First-principles data

With rev-vdW-DF2, we obtain for Al(pentane-2,4-dionato)I2 adsorbate on RhAl(110) with mixed Al/Rh termination (acac: acetylacetonate) (remark: an adsorbate has partly split; some starts fell apart, so it may be short-lived) a closest Al(ads)–Rh(surf) contact of 2.47 Å, a shortest adsorbate-surface Al-Al bond length of 2.97 Å, a closest I(ads)–Rh(surf) contact of 2.75 Å, a closest I(ads)–Al(surf) contact of 3.18 Å, a longest C–C bond in the adsorbed species of 1.49 Å and a r(Al–O) within the adsorbate of 1.82 Å.
Calculations on Al(hfac) adsorbed on Rh(211) (hfac: hexafluoroacetylacetonate) with rev-vdW-DF2 yield a closest Al(ads)–Rh(surf) contact of 2.40 Å, a closest C(ads)–Rh(surf) contact of 2.11 Å, a r(Al–O) within the adsorbate of 1.82 Å, a r(O–C) within the adsorbate of 1.34 Å, a longest C–C bond in the adsorbed species of 1.53 Å and a largest C-F bond length inside the adsorbate of 1.37 Å.